Q: What does a hydrogen-like model (on r2SCAN's band mass) give for Cd-site In (In_Cd) in Cd3ZnS4 (No. 31) (remark: a hydrogen-like estimate)?
A: The depth of the defect donor level below the conduction band edge (DD-RSH-CAM functional) is 0.03 eV and the deepest defect level from the nearest band edge (DD-RSH-CAM) is 0.03 eV.

Task: estimate the the study of a defect in DD-RSH-CAM (with r2SCAN+rVV10's lattice and size correction) result for Cd vacancy in Hg2Cd2ZnSe5 (I-4m2).
Answer: depth of the defect donor level below the conduction band edge (DD-RSH-CAM functional) 0.59 eV, defect acceptor level above the VBM (DD-RSH-CAM) 0.66 eV and deepest defect level from the nearest band edge (DD-RSH-CAM) 0.52 eV

Q: What does the study of a defect in DD-RSH-CAM (with r2SCAN+rVV10's lattice and size correction) give for H at an interstitial site (H_i) in AgCd2AlTe4 (No. 121)?
A: The depth of the defect donor level below the conduction band edge (DD-RSH-CAM functional) is 1.01 eV, the defect acceptor level above the VBM (DD-RSH-CAM) is 1.25 eV, the deepest defect level from the nearest band edge (DD-RSH-CAM) is 1.01 eV and the DD-RSH-CAM defect formation energy of the +1 hydrogen interstitial at the valence band edge (relative to gaseous H2) is 0.79 eV.

Q: What does the study of a defect in DD-RSH-CAM (with r2SCAN's lattice and size correction) give for a Zn-on-O antisite (Zn_O) in Zn2SiO4 (No. 61)?
A: The depth of the defect donor level below the conduction band edge (DD-RSH-CAM functional) is 1.07 eV, the defect acceptor level above the VBM (DD-RSH-CAM) is 6.72 eV and the deepest defect level from the nearest band edge (DD-RSH-CAM) is 2.92 eV.

Q: What does the study of a defect in DD-RSH-CAM (with r2SCAN's lattice and size correction) give for H at an interstitial site (H_i) in BaMgO2 (No. 152)?
A: The depth of the defect donor level below the conduction band edge (DD-RSH-CAM functional) is 1.98 eV, the defect acceptor level above the VBM (DD-RSH-CAM) is 4.39 eV, the deepest defect level from the nearest band edge (DD-RSH-CAM) is 1.98 eV and the DD-RSH-CAM defect formation energy of the +1 hydrogen interstitial at the valence band edge (relative to gaseous H2) is -3.04 eV.

Task: estimate the the study of a defect in DD-RSH-CAM (with r2SCAN's lattice and size correction) result for Sr-site K (K_Sr) in BaSr3O4 (No. 221).
Answer: depth of the defect donor level below the conduction band edge (DD-RSH-CAM functional) 5.04 eV, defect acceptor level above the VBM (DD-RSH-CAM) 1.42 eV and deepest defect level from the nearest band edge (DD-RSH-CAM) 1.42 eV

Q: What does the study of a defect in DD-RSH-CAM (with r2SCAN's lattice and size correction) give for S at an interstitial site (S_i) in chalcopyrite AgAlSe2?
A: The depth of the defect donor level below the conduction band edge (DD-RSH-CAM functional) is 2.32 eV, the defect acceptor level above the VBM (DD-RSH-CAM) is 2.45 eV and the deepest defect level from the nearest band edge (DD-RSH-CAM) is 0.64 eV.

Task: estimate the a hydrogen-like model (on r2SCAN's band mass) result for interstitial Cu in 4H-SiC (P63mc) (remark: a hydrogen-like estimate).
Answer: depth of the defect donor level below the conduction band edge (DD-RSH-CAM functional) 0.05 eV and deepest defect level from the nearest band edge (DD-RSH-CAM) 0.05 eV

Task: estimate the the study of a defect in DD-RSH-CAM (with r2SCAN+rVV10's lattice and size correction) result for Au at an interstitial site (Au_i) in SnBrCl (No. 62).
Answer: depth of the defect donor level below the conduction band edge (DD-RSH-CAM functional) 1.49 eV, defect acceptor level above the VBM (DD-RSH-CAM) 2.44 eV and deepest defect level from the nearest band edge (DD-RSH-CAM) 1.49 eV

Task: estimate the the study of a defect in DD-RSH-CAM (with r2SCAN's lattice and size correction) result for In on Hf's site in Hf2(CN2)N2 (P-3m1).
Answer: depth of the defect donor level below the conduction band edge (DD-RSH-CAM functional) 3.18 eV, defect acceptor level above the VBM (DD-RSH-CAM) 1.14 eV and deepest defect level from the nearest band edge (DD-RSH-CAM) 1.14 eV

Task: estimate the a hydrogen-like model (on r2SCAN+rVV10's band mass) result for Al at an interstitial site (Al_i) in BiIn2GaS6 (No. 11) (remark: a hydrogen-like estimate).
Answer: depth of the defect donor level below the conduction band edge (DD-RSH-CAM functional) 0.02 eV

Q: What does the study of a defect in DD-RSH-CAM (with r2SCAN+rVV10's lattice and size correction) give for W-site Tc (Tc_W) in W(N3)6 (No. 147)?
A: The depth of the defect donor level below the conduction band edge (DD-RSH-CAM functional) is 3.61 eV, the defect acceptor level above the VBM (DD-RSH-CAM) is 2.22 eV and the deepest defect level from the nearest band edge (DD-RSH-CAM) is 1.94 eV.

Task: estimate the the study of a defect in DD-RSH-CAM (with r2SCAN's lattice and size correction) result for a Ba-on-Zr antisite (Ba_Zr) in Ruddlesden-Popper Ba2ZrO4.
Answer: depth of the defect donor level below the conduction band edge (DD-RSH-CAM functional) 3.74 eV, defect acceptor level above the VBM (DD-RSH-CAM) 2.61 eV and deepest defect level from the nearest band edge (DD-RSH-CAM) 2.64 eV

Task: estimate the the study of a defect in DD-RSH-CAM (with r2SCAN+rVV10's lattice and size correction) result for an In-site vacancy (V_In) in InP.
Answer: depth of the defect donor level below the conduction band edge (DD-RSH-CAM functional) 0.23 eV, defect acceptor level above the VBM (DD-RSH-CAM) 1.23 eV and deepest defect level from the nearest band edge (DD-RSH-CAM) 0.23 eV

Task: estimate the the study of a defect in DD-RSH-CAM (with r2SCAN's lattice and size correction) result for In on Ti's site in Ti3GeO8 (C222).
Answer: depth of the defect donor level below the conduction band edge (DD-RSH-CAM functional) 3.26 eV, defect acceptor level above the VBM (DD-RSH-CAM) 1.99 eV and deepest defect level from the nearest band edge (DD-RSH-CAM) 1.99 eV

Q: What does the study of a defect in DD-RSH-CAM (with r2SCAN+rVV10's lattice and size correction) give for Be at an interstitial site (Be_i) in Ca4Bi2O (No. 139)?
A: The depth of the defect donor level below the conduction band edge (DD-RSH-CAM functional) is 0.27 eV and the deepest defect level from the nearest band edge (DD-RSH-CAM) is 0.27 eV.

Task: estimate the a hydrogen-like model (on r2SCAN+rVV10's band mass) result for a Br-on-Se antisite (Br_Se) in HoSeBr (No. 59) (remark: a hydrogen-like estimate; 4f levels left out).
Answer: depth of the defect donor level below the conduction band edge (DD-RSH-CAM functional) 0.08 eV and deepest defect level from the nearest band edge (DD-RSH-CAM) 0.08 eV

Q: What does the study of a defect in DD-RSH-CAM (with r2SCAN+rVV10's lattice and size correction) give for interstitial Cl in S8O (Pca21)?
A: The depth of the defect donor level below the conduction band edge (DD-RSH-CAM functional) is 2.73 eV, the defect acceptor level above the VBM (DD-RSH-CAM) is 1.95 eV and the deepest defect level from the nearest band edge (DD-RSH-CAM) is 1.95 eV.

Q: What does the study of a defect in DD-RSH-CAM (with r2SCAN's lattice and size correction) give for Si vacancy in GeSi7 (P-43m)?
A: The depth of the defect donor level below the conduction band edge (DD-RSH-CAM functional) is 0.81 eV.

Task: estimate the the study of a defect in DD-RSH-CAM (in r2SCAN's lattice) result for O at an interstitial site (O_i) in Ag3AsS4 (No. 31).
Answer: depth of the defect donor level below the conduction band edge (DD-RSH-CAM functional) 2.02 eV, defect acceptor level above the VBM (DD-RSH-CAM) 2.19 eV and deepest defect level from the nearest band edge (DD-RSH-CAM) 0.21 eV

Task: estimate the the study of a defect in DD-RSH-CAM (with r2SCAN's lattice and size correction) result for Cd at an interstitial site (Cd_i) in Mg2ZnSeS2 (No. 36).
Answer: depth of the defect donor level below the conduction band edge (DD-RSH-CAM functional) 1.38 eV and deepest defect level from the nearest band edge (DD-RSH-CAM) 1.65 eV

Task: estimate the the study of a defect in DD-RSH-CAM (with r2SCAN's lattice and size correction) result for Zn-site Ag (Ag_Zn) in Zn4V2O9 (No. 4).
Answer: depth of the defect donor level below the conduction band edge (DD-RSH-CAM functional) 4.67 eV, defect acceptor level above the VBM (DD-RSH-CAM) 2.64 eV and deepest defect level from the nearest band edge (DD-RSH-CAM) 2.64 eV

Q: What does the study of a defect in DD-RSH-CAM (with r2SCAN's lattice and size correction) give for P at an interstitial site (P_i) in orthorhombic AgInS2?
A: The depth of the defect donor level below the conduction band edge (DD-RSH-CAM functional) is 1.18 eV, the defect acceptor level above the VBM (DD-RSH-CAM) is 1.86 eV and the deepest defect level from the nearest band edge (DD-RSH-CAM) is 1.04 eV.

Task: estimate the the study of a defect in DD-RSH-CAM (with r2SCAN+rVV10's lattice and size correction) result for S at an interstitial site (S_i) in InGeSe3 (No. 162).
Answer: depth of the defect donor level below the conduction band edge (DD-RSH-CAM functional) 1.07 eV and deepest defect level from the nearest band edge (DD-RSH-CAM) 0.58 eV